| compound | symmetry | theory | principal EFG component V$_{zz}$ at the Rb site [×10²¹ V/m²] | principal EFG component V$_{zz}$ at the Li site [×10²¹ V/m²] | V$_{zz}$ at the Cm site [×10²¹ V/m²] | principal EFG component V$_{zz}$ at the Cl site [×10²¹ V/m²] | chlorine electric field gradient (EFG) asymmetry parameter | size of the Cl NMR quadrupolar coupling C$_{Q}$ [MHz] |
|---|---|---|---|---|---|---|---|---|
| Rb2LiCmCl6 | Fm-3m | r2SCAN+rVV10 | 0.00 | 0.00 | 0.00 | 3.03 | 0.00 | 5.98 |